DFT results

Crystal & System & Theory & Remark & Result \\
\hline
bare anatase TiO2(101) & surface Ti atom (bonded to 5 O, and to Cl of the adsorbate; 0.4 Å below the adsorbate-free surface's top heavy atom) beside reacted SiMe3Cl (split into C3H9Si (on O) and Cl (on Ti)), coverage 0.86 per nm² & r2SCAN ΔSCF on r2SCAN+rVV10 geometries & its lab check passed, but had no case like this; other products may be lower; less sure for a transition metal in a compound & core-level Ti 2p3/2 binding-energy shift (relative to the substrate's own line) -0.07 eV; initial-state part of the Ti 2p3/2 shift (relative to the substrate's own line) -0.17 eV; final-state (screening) part of the Ti 2p3/2 shift (relative to the substrate's own line) 0.10 eV \\
clean (0001) facet of Ru & reaction HfCp(OMe)3 → Hf(C5H5)(OMe)2* + OMe* (HfCp(OMe)3 = (cyclopentadienyl)trimethoxohafnium) at a full inhibitor layer of acetic acid (bound by AcOH → C2H3O2* + ½ H2; 7.6 per nm²), less one molecule per cell,, simulation cell cross-section 1.57 nm² & r2SCAN+rVV10 & not checked against measurements; an unconfirmed saddle; the inhibitors move aside, over an unknown barrier & transition-state energy (relative to the separated reactants) 0.92 eV; activation barrier (from the adsorbed state) 1.80 eV; shift of the transition-state energy by the inhibitor (inhibited less uninhibited surface, each at its best site) 3.37 eV \\
amorphous SiO$_2$ with 4.1 OH/nm² & bis(ethylcyclopentadienyl)ruthenium adsorbed on a full inhibitor layer of benzotriazole (bound by benzotriazole + OH* → C6H4N3* + H2O; 2.1 per nm²), less one molecule per cell,, simulation cell cross-section 1.45 nm² & r2SCAN+rVV10 & not checked against measurements; a better pose may have been missed; one patch of a glass that a learned potential made; the reference layer relaxed to a lower form; the slab has a lower form & molecular adsorption energy (negative if bound) -0.88 eV \\
diamond cubic Si & interstitial manganese (Mn$_\text{i}$), charge +2, spin 5/2, about Td symmetry, nucleus: Mn with 10 Si at 2.48 to 2.77 Å, part of the defect and with the most spin & DD-PBE0 on HSE06 geometries & not checked against measurements & quadrupole coupling eQVzz/h of ⁵⁵Mn 0.00 MHz \\
the aqueous cleavage of the Al-O bond of Al(OH)F(H2O)-OAl(OH)2(H2O) (a cluster model of Al2O3) by H3PO4 & 3 further explicit waters, etchant at 1 mol/L, a path on which the metal first binds the new group & r2SCAN-D4/SMD//B3LYP-D4 & this method missed its lab check; the change with temperature is unreliable; the metal has fewer neighbors than in many solids, so may react far more easily than its film; the metal may hold too few waters; ωB97M-V's barriers on metals are below measured ones; forms with a further bridge, which can be much lower, were left out & log10 of the Eyring rate per bond in s⁻¹ (80 °C, 1 mol/L of etchant) 6.2; log10 of the Eyring rate per bond in s⁻¹ (160 °C, 1 mol/L of etchant) 7.6 \\
a-Si$_3$N$_4$ surface bearing 4.3 NH$_2$ groups and 4.3 NH groups per nm² & reaction N-H* + Hf(MeCp)2Me2 → N-Hf(MeCp)2Me* + CH4 (Hf(MeCp)2Me2 = dimethylbis(methylcyclopentadienyl)hafnium) at a full inhibitor layer of acetic acid (bound by AcOH + NH2* → C2H3O2* + NH3; 4.3 per nm²), simulation cell cross-section 1.16 nm² & rev-vdW-DF2//r2SCAN+rVV10 & not checked against measurements; its edge-sharing tetrahedra may be unusually reactive; one patch of a glass that a learned potential made; the slab has a lower form & transition-state energy (relative to the separated reactants) 1.87 eV; activation barrier (from the adsorbed state) 2.70 eV; shift of the transition-state energy by the inhibitor (inhibited less uninhibited surface, each at its best site) 1.64 eV \\
initially clean Cu(110) after adsorption of 11.2 Br atoms per nm² & removal of one surface atom as Cu(g), 0.72 nm^2 surface supercell & RPBE//r2SCAN+rVV10 & not checked against measurements; a rebuilt layer, which a real surface needn't reach; an upper bound & removal energy (at the easiest site found, with any ligands taken from the surface) 3.01 eV \\
hydroxylated MgO(111) surface with 13.1 bridging OH groups per nm² & surface Mg atom (bonded to 6 O; 1.1 Å below the surface's top heavy atom; one of 12 alike) & r2SCAN ΔSCF on r2SCAN+rVV10 geometries & - & core-level Mg 2p3/2 binding-energy shift (relative to the substrate's own line) 0.14 eV; initial-state part of the Mg 2p3/2 shift (relative to the substrate's own line) -0.08 eV; final-state (screening) part of the Mg 2p3/2 shift (relative to the substrate's own line) 0.22 eV \\
gaseous FeH(CO)2 & name: dicarbonylhydridoiron & PBE0-D3(BJ)//ωB97X-D3(BJ) & not checked against measurements & anion vertical detachment energy 2.09 eV \\
V_O defect in the interface region of Si$_4$O$_5$N$_2$ on Si(001) & 0.8 Å into the amorphous Si4O5N2 from interface 1, total charge +1, reaction: among the atoms of Si-H-Si, a step that breaks Si-H and forms N-H & r2SCAN & one path at one site in one model; a more direct path may be much lower; only H's modes are counted; not checked against measurements & zero-point correction to the forward barrier (with hydrogen) -0.076 eV; zero-point correction to the forward barrier (with deuterium) -0.054 eV; zero-point correction to the reverse barrier (with hydrogen) -0.170 eV; zero-point correction to the reverse barrier (with deuterium) -0.120 eV; zero-point correction to the reaction energy (with hydrogen) 0.094 eV; zero-point correction to the reaction energy (with deuterium) 0.067 eV \\
C/CoAl(110) adlayer system with atomic C on the mixed Al/Co termination & cell cross-section 0.91 nm^2 & optB88-vdW//rev-vdW-DF2 & not checked against measurements; the program warned about an electronic state & mean formation energy per adsorbate (8.8 per nm², against CH4(g) and H2(g)) 2.45 eV \\
the reaction TiI* + H* → Ti* + HI* on Si-terminated TiSi(210) (axes b < c < a) & - & harmonic transition-state theory on RPBE//rev-vdW-DF2 & probably too high; no saddle, and the path may rise further & log10 of the forward rate constant in s⁻¹ (200 °C, per site at unit coverages) -9.1; log10 of the forward rate constant in s⁻¹ (300 °C, per site at unit coverages) -4.9; log10 of the forward rate constant in s⁻¹ (400 °C, per site at unit coverages) -2.0; log10 of the backward rate constant in s⁻¹ (300 °C, per site at unit coverages) 12.9 \\